PBEsol predicts that Ti2HfPb3O9 in Pm has a volume of 13 Å³/atom.